Computed values

Q: What does PBEsol ΔSCF on r2SCAN+rVV10 geometries give for a surface O atom (bonded to H and Si, and to Hf of the adsorbate; donating an H bond to O; level with the adsorbate-free surface's top heavy atom) beside the adsorbed product of the step O-Hf(NEtMe)3* + N2H4 → O-Hf(NEtMe)2(NHNH2)* + HNEtMe (earlier: Hf(NEtMe)4 binds at O-H and loses NEtMe as HNEtMe) on α-cristobalite SiO<sub>2</sub>(101) surface with 4.9 single silanol groups per nm² (adsorbed at a surface density of 0.61 × 10¹⁴ per cm²) (remark: its lab check passed, but had no case like this; the product may have lower forms)?
A: The E<sub>B</sub>(O 1s) (adsorbate-free surface E<sub>vac</sub> = 0, calibrated to one experimental line) is 538.42 eV and the O 1s binding energy shift relative to the substrate peak is 0.48 eV.

Q: What does vdW-DF2 give for Mo(NtBu)2(NMe2)2 adsorbed on bare Mo(110) (coverage 0.65 per nm², intact) (remark: the same calculation in r2SCAN+rVV10 missed its lab check; at best metastable, as a reacted form is lower in r2SCAN+rVV10)?
A: The electronic adsorption energy ΔE<sub>ads</sub>, exothermic negative is -2.61 eV.

Task: estimate the r²SCAN result for the recoil ejection of F from the surface of slab of Si(100)-(2×1) with each dimer atom capped by one Cl and 1.7 caps per nm² subsequently exchanged for F (primary knock-on atom F, 0.44 Å deeper than the outermost atom, 1 F–Si bond to the slab, directed along the normal toward vacuum, 1.18 nm² cell, 0 K) (remark: this method missed its lab check on differences between elements' cohesive energies).
Answer: energy to remove a neutral F atom to infinity without relaxation 5.75 eV

Q: What does harmonic transition-state theory on RPBE//rev-vdW-DF2 give for the reaction CHCHCHCHCHO* + O* → CHCHCHCCHO* + OH* on the Ir(111) surface?
A: The base-10 logarithm of the per-site forward rate constant in s⁻¹ at 200 °C and unit coverages is 2.5, the base-10 logarithm of the per-site forward rate constant in s⁻¹ at 300 °C and unit coverages is 4.5, the base-10 logarithm of the per-site forward rate constant in s⁻¹ at 400 °C and unit coverages is 5.9 and the log10(k<sub>rev</sub>/s⁻¹) at 300 °C, per site at unit coverages is 3.0.

Task: estimate the r2SCAN ΔSCF on r2SCAN+rVV10 geometries result for GaN(0001), with NH2 on three in four of the top Ga atoms and NH3 on the rest (remark: its lab check passed, but had no case like this; the slab has an unscreened polarization field).
Answer: N 1s core-level binding energy of an interior atom about 6 Å below the surface (relative to vacuum, calibrated against one experimental peak) 400.94 eV

Task: estimate the r2SCAN ΔSCF on r2SCAN+rVV10 geometries result for a C atom (in C5CrO5; bonded to O and Cr, and to 3 Ru of the surface; one of 2 alike) of reacted Cr(CO)6 (split into C5CrO5 (on Ru) and CO (on Ru)) on 0.25 ML O(hcp)/Ru(0001)-(2×2) (adsorbed at a surface density of 0.99 × 10¹⁴ per cm²) (remark: its lab check passed, but had no case like this; other products may be lower).
Answer: C 1s binding energy (referenced to the Fermi level, calibrated to one measured line) 285.30 eV

Task: estimate the B2GP-PLYP-D3(BJ)//ωB97X-D3(BJ) result for the gas-phase dissociative electron attachment e⁻ + RuMeCl → RuCl + CH3⁻ (remark: not checked against measurements; a ground state's spin is unsure).
Answer: thermodynamic threshold energy at 0 K 2.21 eV

Task: estimate the r2SCAN-D4//ωB97X-D3(BJ) result for gas-phase SiFBrI2 fragmenting into SiFI2 and atomic bromine (remark: not checked against measurements).
Answer: bond dissociation energy at 0 K 3.70 eV

Task: estimate the r²SCAN result for an O vacancy with 2 N in place of 2 O beside it near the interface of amorphous Al2O3 on amorphous InGaZnO4 (0.7 Å into the amorphous InGaZnO4 from interface 2) (remark: one site in one model; shallow levels aren't counted; the defect moves or rebonds away from this site; includes a wider rearrangement of the stack).
Answer: q(E<sub>F</sub> = E<sub>VBM</sub>), a-InGaZnO<sub>4</sub> 4 e and stable defect charge for the Fermi level at the bottom of the conduction band of amorphous InGaZnO<sub>4</sub> 0.00 e

Task: estimate the rev-vdW-DF2 result for the reaction HCl* → Cl* + H* on Si-terminated tetragonal MoSi2(112) precovered with 14.5 O per nm² (1.24 nm² cell) (remark: not checked against measurements; the surface itself rearranges; the layer rearranges into a higher form than its reference, and a lower one may exist; the layer has a lower arrangement that the search missed; may include a further rebuilding of the surface).
Answer: reaction energy E<sub>rxn</sub>, non-interacting separate adsorbates -1.36 eV

Q: What does transition-state theory on rev-vdW-DF2//r2SCAN+rVV10 give for the reaction Zr(NMe2)4 → ZrC8H24N4(H)* (in which the surface's O-H bond parts, with what it took from the surface in brackets; Zr(NMe2)4 = tetrakis(dimethylamido)zirconium) on a-HfO<sub>2</sub> with a surface OH coverage of 6.7 per nm² (supercell area 1.19 nm², p<sub>gas</sub> = 10 Pa) (remark: this method missed its lab check on sticking probabilities; from a constrained structure, not a true saddle; one patch of a glass that a learned potential made; the product can fall back, so it assumes a further step that takes 1 s; with estimated vibrations)?
A: The log10 of the net rate per site in s⁻¹ at 150 °C, ignoring competing reactions is 4.2, the log10 of the net rate per site in s⁻¹ at 250 °C, ignoring competing reactions is 1.5, the log10 of the net rate per site in s⁻¹ at 350 °C, ignoring competing reactions is -2.1 and the log10 of the net rate per site in s⁻¹ at 450 °C, ignoring competing reactions is -4.6.

Task: estimate the r²SCAN result for an O atom (neighbours Ga at 1.86 Å (which has 4 O), Ga at 1.87 Å (5 O), Ga at 1.93 Å (5 O)) in amorphous Ga<sub>2</sub>O<sub>3</sub> (no defects, quench #4) (remark: not checked against measurements; a learned potential made the glass).
Answer: O 1s binding energy shift in the initial-state approximation, relative to the O mean in the pristine film 0.10 eV

Task: estimate the RPBE ΔSCF on r2SCAN+rVV10 geometries result for an Al atom (in CH3Al; bonded to C, and to 4 W of the surface) of reacted AlMe3 (split into CH3Al (on W) and 2 × CH3 (on W)) on adsorbate-free W (110) facet (adsorbed at a surface density of 0.88 × 10¹⁴ per cm²) (remark: not checked against measurements; other products may be lower).
Answer: core-level Al 2p3/2 binding-energy shift (relative to Al bonded to 3 C in gaseous AlMe3, after adding the adsorbate-free surface's work function) -2.66 eV

Task: estimate the r²SCAN result for interstitial O in amorphous InGaZnO4 (cooled at 270 K/ps) (charge -2, as an oxide ion, with O bonded to Zn at 1.91 Å, In at 2.09 Å, In at 2.18 Å) (remark: a learned potential made the glass).
Answer: highest harmonic vibrational frequency of the defect atoms (host fixed) 535 cm-1 and Bader partial charge on that oxygen -1.25 e

Task: estimate the r2SCAN+rVV10 result for the reaction Hacac → C5H7O2* + H* (by C-H scission; Hacac = acetylacetone (enol)) on bare (111) face of copper (slab cell with a surface area of 0.88 nm²) (remark: not checked against measurements).
Answer: final-state energy with products adsorbed, relative to reactants at infinite separation -0.78 eV

Task: estimate the r2SCAN+rVV10 result for a single Bi adatom on monolayer h-BN (unreacted with the surface) (remark: this method missed its lab check).
Answer: energy gain on adsorption of an isolated atom, E(slab) + E(free atom) − E(adatom/slab) 0.18 eV